Simulation summary

Calculations on Ga$_5$AlP$_6$ in P3m1 ([0001]–[1$\bar{1}$00] shear strain: +6.75%) with PBEsol yield a m$_h$* (harmonic average over directions) of 0.229 m_0, a strain energy of 12.60 meV per atom and a shear stress τ of 2.909 GPa.
Calculations on Nb$_2$MoGeSi$_5$ in Cm with PBEsol yield a ΔH$_f$ of -0.5 eV per atom.
Calculations on TiNbO$_4$ in R$\bar{3}$m with PBE yield a theoretical density of 5.678 g/cc, an average nearest-neighbor distance of 2.118 Å, an a-axis lattice constant of 3.504 Å, a lattice parameter c of 16.90 Å and an average Ti-site bond length (8 nearest neighbors) of 2.145 Å.
With rev-vdW-DF2, we obtain for PbSiPSb in R3m (with the lattice vectors of PbSiAsSb) an average nearest-neighbor distance of 2.464 Å and an average distance from the P site to its first coordination shell of 2.228 Å.
With mBJ, we obtain for Zr$_2$GeSiO$_8$ in I$\bar{4}$ a calculated direct band gap of 5.452 eV.
Calculations on PbSn4Te5 in I4/mmm with r2SCAN+rVV10 (remark: doubtful: it includes the strain energy of another functional's geometry) yield a ΔH$_f$ of -0.3 eV per atom.
Calculations on Ti in P6/mmm with PBEsol yield an average DOS within approximately ±0.2 eV of the Fermi level of 0.975 states/eV per atom.
With CHGNet 0.3.0 (machine-learned potential), we obtain for CdSnO$_3$ (cadmium metastannate) in R32 (-0.8% equibiaxial strain in (11$\bar{2}$0)) a strain energy of 0.586 meV per atom and an average in-plane normal stress (+ tensile, − compressive) of -0.951 GPa.
Calculations on In$_5$AlSb$_6$ in Cm with PET-OMat-S (machine-learned potential) yield an arithmetic mean of the Voigt and Reuss shear moduli of 17.72 GPa, a polycrystalline Young's modulus (Hill) of 46.42 GPa, a ν$_{VRH}$ of 0.310, a Vickers hardness (empirical model) of 2.676 GPa, a polycrystalline longitudinal sound velocity of 3.517 km/s and a v$_t$ (polycrystal) of 1.846 km/s.
Calculations on ordered Hf$_{1.5}$Zr$_{1.5}$N$_2$ in C2/m with PET-OMAD-S (machine-learned potential) (remark: without LO-TO splitting) yield an ω$_{max}$(Γ) of 535 1/cm.
Calculations on NbTe4W in P-6m2 (+1% uniaxial strain along [1-100]) with rev-vdW-DF2 yield an a-axis lattice constant of 3.626 Å, a lattice parameter c of 13.85 Å, a theoretical density of 8.341 g/cc, an average nearest-neighbor distance of 2.770 Å, a smallest first-neighbour distance of tellurium of 2.748 Å and a longest Te bond length in the first coordination shell of 2.800 Å.
With PBEsol, we obtain for Cu$_2$InGaO$_4$ in P$\bar{3}$m1 (uniaxially strained by +1% along [0001]) a lowest ω$_{opt}$(Γ) (< 0 if imaginary) of 44.53 1/cm.